First-principles data

At the r²SCAN level, the Na_{Zr} defect (site 1 of 2) in ordered Zr0.8Ti0.2C (C2/m, monoclinic) (substitution level 1/12) shows an electronic density of states near the Fermi level (within about 0.4 eV) of 0.294 states/eV per atom. According to r2SCAN-L, MgPb4Se5 (C2/m, monoclinic) has a computed max. energy gap near EF of 0.610 eV and a computed electronic gap between occupied and empty levels of 0.610 eV. According to PET-MAD-S 1.6 (machine-learned potential), a neutral Ga-on-S antisite in HfGaS (P4/nmm) (24-atom cell, from the pure elements) has a ΔEf of 3.00 eV. According to PBEsol+D3(BJ), a nanosheet of AsSeCl (P21/m, monoclinic) (2 monolayers) has an electron affinity of 4.55 eV. At the HSE level, the Cr_{Pt} defect (next to 6 Te) in VPt3Se6Te2 (P-3m1, trigonal) (substitution level 1/9) shows a total magnetic moment per cell of 6.601 μ_B and a max. atomic spin moment ms of 3.170 μ_B. At the HSE level, the neutral V_{Pb} defect (next to 3 S and 3 Se) in Mg2Pb3S4Se (C2/m, monoclinic) (30-atom supercell) shows a computed max. energy gap near EF of 1.210 eV and a computed electronic gap between occupied and empty levels of 0.000 eV. At the TASK level, a (0001)-oriented surface of Y2Se3 (R-3c, rhombohedral) (9.6 Å thick film) shows a valence band maximum below the vacuum level of 7.20 eV. According to r²SCAN, the neutral Ga_{In} defect in ordered In0.25Ga0.75N (P-4m2, tetragonal) (32-atom cell, μi = μi(pure element)) has a ΔEf of -1.19 eV. At the PET-OMat-S (machine-learned potential) level, the Pt_{Pd} defect (site 2 of 3) in YSc4Pd5 (P4/mmm, tetragonal) (substitution level 1/20) shows a ΔE_sub of -0.73 eV. According to vdW-DF-cx, Co substituting for Cu in Sr2Cu2HfSe5 (C2/m) (25% Co) has a total magnetic moment per cell of 2 μ_B and a max. atomic spin moment ms of 1.819 μ_B. According to HSE, Sr2Rh3AgSb4 (P-4m2, tetragonal) has a ΔHf of -0.76 eV atom⁻¹. According to rVV10, the neutral V_{Ga} defect (site 1 of 3) in GaS (C2/m, monoclinic) (36-site supercell, μ_S at the S-rich limit) has a ΔEf of 1.58 eV.